r²SCAN-D4//ωB97X-D3(BJ) gives dissociative electron attachment to gas-phase SiFI yielding SiI⁻ + F (remark: not checked against measurements) a 0 K thermochemical limit for the reaction of 4.42 eV.
PBE0-D3(BJ)//ωB97X-D3(BJ) gives dissociative ionization of gaseous CHF2Cl into CF2Cl + H⁺ + 2 e⁻ by electron impact a 0 K thermochemical limit for the reaction of 17.75 eV.
CCSD(T)//ωB97X-D3(BJ) predicts that the gas-phase dissociative electron attachment e⁻ + NHtBu → tBu⁻ + NH (parent molecule: tert-butylaminyl radical) (remark: not checked against measurements) has a 0 K thermochemical limit for the reaction of 3.31 eV.
B2GP-PLYP-D3(BJ)//ωB97X-D3(BJ) predicts that the gas-phase dissociative electron attachment e⁻ + CuCl(CO) → CuCl⁻ + CO (remark: not checked against measurements) has a 0 K thermochemical limit for the reaction of 0.59 eV.
B2GP-PLYP-D3(BJ)//ωB97X-D3(BJ) predicts that dissociative electron attachment to gas-phase SnH2Br2 yielding SnHBr2⁻ + H (remark: not checked against measurements) has a 0 K thermochemical limit for the reaction of -0.42 eV.
ωB97M-V//ωB97X-D3(BJ) gives the gas-phase dissociative ionization e⁻ + Si(vinyl)4 → Si(vinyl)3 + C2H3⁺ + 2 e⁻ (remark: not checked against measurements) a 0 K thermochemical limit for the reaction of 12.61 eV.
ωB97M-V//ωB97X-D3(BJ) gives the gas-phase dissociative ionization e⁻ + GeCl(NMe2)2 → Ge(NMe2)2⁺ + Cl + 2 e⁻ (remark: not checked against measurements) a 0 K thermochemical limit for the reaction of 9.55 eV.
r²SCAN-D4//ωB97X-D3(BJ) predicts that the gas-phase dissociative electron attachment e⁻ + AlH(NEtMe) → AlH + NEtMe⁻ (remark: not checked against measurements) has a 0 K thermochemical limit for the reaction of 2.09 eV.
r²SCAN-D4//ωB97X-D3(BJ) predicts that the reaction Mn(CO)2(g) + e⁻ → Mn(CO)⁻(g) + CO⁺(g) + e⁻ (remark: not checked against measurements) has a 0 K thermochemical limit for the reaction of 14.96 eV.
r²SCAN-D4//ωB97X-D3(BJ) predicts that the gas-phase dissociative electron attachment e⁻ + ClOF → ClO + F⁻ (remark: not checked against measurements) has a 0 K thermochemical limit for the reaction of -1.60 eV.
ωB97M-V//ωB97X-D3(BJ) predicts that the gas-phase dissociative electron attachment e⁻ + Ti(iPr)Cl3 → Ti(iPr)Cl2 + Cl⁻ (remark: not checked against measurements) has a 0 K thermochemical limit for the reaction of 0.54 eV.
B2GP-PLYP-D3(BJ)//ωB97X-D3(BJ) predicts that the gas-phase dissociative ionization e⁻ + GeF4(NCMe) → GeF3(NCMe)⁺ + F + 2 e⁻ (NCMe: acetonitrile) (remark: not checked against measurements) has a 0 K thermochemical limit for the reaction of 11.96 eV.
B2GP-PLYP-D3(BJ)//ωB97X-D3(BJ) gives dissociative electron attachment to gas-phase NbOCl3 yielding NbCl3⁻ + O (remark: not checked against measurements) a 0 K thermochemical limit for the reaction of 5.71 eV.
B2GP-PLYP-D3(BJ)//ωB97X-D3(BJ) gives dissociative electron attachment to gas-phase CHBrI2 yielding CHI2⁻ + Br (remark: not checked against measurements) a 0 K thermochemical limit for the reaction of 0.65 eV.
r²SCAN-D4//ωB97X-D3(BJ) predicts that the gas-phase dissociative electron attachment e⁻ + InMe2(OSiH3) → InMe(OSiH3) + CH3⁻ (remark: not checked against measurements) has a 0 K thermochemical limit for the reaction of 2.48 eV.
ωB97M-V//ωB97X-D3(BJ) predicts that electron ionization of gaseous Si(OH)3 with neutral loss of Si(OH)2 to leave OH⁺ and 2 free electrons (remark: not checked against measurements) has a 0 K thermochemical limit for the reaction of 16.19 eV.